tetragonal ordered CaGe0.5Si0.5N2 [#82] by r2SCANh -> computed least direct gap 5.08 eV, density 3.94 g/cm³
hexagonal potassium antimonide by r2SCAN+rVV10 -> bulk modulus 14 GPa
Ge2W5As2Te10 [P3m1] by r2SCAN+rVV10 -> net moment 0.00 μB per atom
RbOH·3H2O [Cm] by r2SCAN+rVV10 -> net moment 0.00 μB per atom
rhombohedral KTa(BO3)2 [#148] by DFT-r2SCAN -> energy of formation -2.77 eV per atom
orthorhombic LaCeLu2O6 (lanthanum cerium lutetium oxide) [#26] by r2SCAN+U -> density 8.28 g/cm³, energy above competing phases 6 meV/atom
trigonal HSi2O3Cl [#143] by r2SCAN+rVV10 -> energy of formation -2.19 eV per atom
LiNiN [P-6m2] by DFT-r2SCAN -> density 3.48 g/cm³, cohesive energy 3.75 eV/atom
tetragonal FeOsO4 (iron osmium oxide) [#109] by r2SCAN+U -> energy of formation -1.43 eV per atom
tetragonal AgGaSiTe4 [#82] by DFT-r2SCAN -> density 5.45 g/cm³, energy above competing phases 41 meV/atom, cohesive energy 2.98 eV/atom
monoclinic MnNb2O7 (manganese niobium oxide) [#15] by DFT-PBEsol -> energy of formation -2.36 eV per atom
cubic Fr2ThBr6 (francium thorium bromide) [#225] by DFT-HSE06 -> computed band gap 5.30 eV